Calculated properties

The reaction Si2H6(g) → Si2H5* + H* (dissociative adsorption) at two bonded surface atoms (bare Si and bare Si) on otherwise H-covered Si(110) (1.25 nm² cell) was studied in RPBE//r²SCAN+rVV10 (remark: not checked against measurements), where its adsorption energy before reaction (negative if bound) equals 0.19 eV and its energy change on going from the separated reactants to the product equals -1.57 eV.
Within r²SCAN+rVV10, the etch step (*CH2)2(*O)SiF + HF(g) → (*CH2)2SiF2 + *OH (HF breaking the Si-O back bond; CH2 in place of two of the site's O neighbours) on α-cristobalite SiO2(101) surface with 4.9 single silanols/nm² (1.63 nm² supercell) (remark: not checked against measurements) is found to have a reactant adsorption energy (negative if bound) of -0.70 eV and an E_rxn (product minus isolated reactants) of -0.18 eV.
The reaction SiH3CH3(g) → SiH2CH3* + H* (dissociative adsorption; SiH2CH3 goes to the As atom and H to the Si atom) at the two atoms of one dimer (bare Si and bare As) on clean Si(001)-2×1 (2.36 nm² cell) was studied in r²SCAN+rVV10 (remark: not checked against measurements), where its adsorption energy before reaction (negative if bound) equals -0.54 eV and its energy change on going from the separated reactants to the product equals -1.39 eV.
Within rev-vdW-DF2//r²SCAN+rVV10, the etch step (*Ge)(*GeH)(*Si)Si(OH) + HF(g) → (*Ge)(*GeH)SiF(OH) + *SiH (HF breaking the Si-Si back bond) on Si0.5Ge0.5(100) with each Si–Ge dimer capped by OH at Si and H at Ge, alternating sides along the row (reactant geometry at Si: r(Si–O) = 1.66, r(Si–Si) = 2.36, r(Si–Ge) = 2.40 and 2.47 Å, scissile bond 2.36 Å, A_cell = 1.22 nm²) (remark: not checked against measurements; one random arrangement of the alloy) is found to have a reactant adsorption energy (negative if bound) of -0.69 eV and an E_rxn (product minus isolated reactants) of -0.91 eV.
The etch step *Hf + *NH2 + HCl(g) → *Hf-Cl + NH3(g) (HCl turning NH2 into NH3) on aminated monoclinic HfO2(001) with 3.8 nm⁻² of bridging NH2 and 3.8 nm⁻² of bridging OH (surface unit cell of 1.06 nm²) was studied in rev-vdW-DF2//r²SCAN+rVV10 (remark: not checked against measurements; the surface is metastable, as it has a lower form), where its adsorption energy before reaction (negative if bound) equals -0.30 eV, its reaction energy from the separated reactants to the separated products equals -0.22 eV, its best-site net reaction energy including product desorption, relative to the separated reactants equals -0.54 eV and its reaction energy from the separated reactants to the adsorbed products, before desorption equals -1.28 eV.
The reaction N-WCl4* + NH3 → N-WCl3(NH2)* + HCl (co-reactant's ligand exchange; following N-H* + WCl5 → N-WCl4* + HCl; the grafted W is bonded to one N of the surface; one surface proton has also moved) on beta-Si3N4 (0001) surface, 6.0 NH2/nm² + 6.0 NH/nm² (surface cell area 1.50 nm²) was studied in RPBE//r²SCAN+rVV10 (remark: not checked against measurements), where its adsorption energy before reaction (negative if bound) equals -0.42 eV, its reaction energy from separated reactants to separated products equals 0.67 eV, its E(separated products, best site found) − E(separated reactants) equals 0.54 eV, its reaction energy from separated reactants to adsorbed products, before desorption equals 0.55 eV and its energy required to desorb the gaseous product equals 0.12 eV.
Within r²SCAN+rVV10, the etch step *TiF + HF(g) → *TiF-F + H (on 1 O) (HF splitting its H-F bond; once the site has reacted with 1 HF) on bare (001) face of tetragonal-phase SrTiO3, terminated by a TiO2 plane (surface unit cell of 1.21 nm²) (remark: not checked against measurements) is found to have an adsorption energy before reaction (negative if bound) of -1.03 eV.
The reaction SiH4(g) + H* → SiH3* + H2(g) (exchange with a surface group; the molecule's Si atom gives one of its own H atoms to the leaving group, and takes the surface's) at a surface Ga atom on hydrogen-covered GaN(0001) (θ_H = 0.75 ML, cell area 1.05 nm²) was studied in HSE06-D3(BJ)//r²SCAN+rVV10 (remark: not checked against measurements), where its adsorption energy before reaction (negative if bound) equals -0.70 eV, its reaction energy from separated reactants to separated products equals -0.28 eV, its reaction energy from separated reactants to adsorbed products, before desorption equals -0.53 eV and its energy required to desorb the gaseous product equals 0.25 eV.
The ligand transfer Cl* + Al(CH3)3 → CH3* + AlCl(CH3)2, which hands CH3 to a top Cu atom (originally bonded to 4 Cl) on CuCl2(001) (surface unit cell of 1.67 nm²) was studied in RPBE//r²SCAN+rVV10 (remark: not checked against measurements; a lower magnetic state may exist; its electronic state is in doubt), where its adsorption energy before reaction (negative if bound) equals 0.23 eV, its reaction energy from the separated reactants to the separated products equals -0.56 eV, its reaction energy from the separated reactants to the adsorbed products, before desorption equals -0.11 eV and its E_des(product) equals -0.45 eV.
The reaction ZnEt2 → ZnEt* + Et* (dissociative adsorption) on pristine W(110) surface (surface cell area 1.13 nm²) was studied in r²SCAN+rVV10 (remark: not checked against measurements), where its adsorption energy before reaction (negative if bound) equals -2.23 eV, its energy change on going from the separated reactants to the product equals -3.10 eV and its reaction energy ΔE, separated reactants → product, at the most favorable site found equals -3.15 eV.
The reaction GeCl4(g) → GeCl3* + Cl* (dissociative adsorption) at two bonded surface atoms (bare Ge and bare Ge) on otherwise H-covered Ge(110) (1.36 nm² cell) was studied in r²SCAN+rVV10 (remark: not checked against measurements), where its adsorption energy before reaction (negative if bound) equals -0.39 eV and its energy change on going from the separated reactants to the product equals -2.25 eV.
Within rev-vdW-DF2//r²SCAN+rVV10, the reaction Al(CH3)3(g) → Al(CH3)2* + CH3* (dissociative adsorption) at the two atoms of one dimer (bare As and bare As) on β phase of the clean GaAs(001)-c(4×4) surface (site: central dimer of a block, cell area: 1.28 nm²) (remark: not checked against measurements) is found to have an adsorption energy before reaction (negative if bound) of -0.57 eV and an energy change on going from the separated reactants to the product of -0.84 eV.